Simulation summary

| compound | theory | result |
|---|---|---|
| LaLuO3/PbZrO3 heterojunction (substrate: LaLuO3(001)) | a dielectric-dependent hybrid + spin-orbit coupling | valence band offset of LaLuO3 with respect to PbZrO3 -0.414 eV; computed energy gap of LaLuO3 6.562 eV; computed energy gap of PbZrO3 3.119 eV |
| CsICl2(10-11) on a HgCdTe2(112) [zincblende (110)] substrate | r2SCAN+rVV10 | ideal work of separation 0.48 J/m²; shortest distance across the interface 2.49 Å; interface dipole potential 0.93 eV |